Calculated properties

[r2SCAN meta-GGA] TiPtZn (P-3m1): formation enthalpy = -0.78 eV atom⁻¹
[DFT (PBEsol)] cubic Zn3CaO4 (Pm-3m, no. 221) (remark: doubtful): one-third of the trace of the high-frequency dielectric tensor = 5.703, zero-frequency electronic refractive index (directional average) = 2.388
[optPBE-vdW] Sc4Zn3Mg (R-3m): density of states within about 0.2 eV of the Fermi energy = 1.013 states/eV per atom
[DFT (PBEsol)] CdSn2O5 (Cmcm): m_e* = 0.18 m_0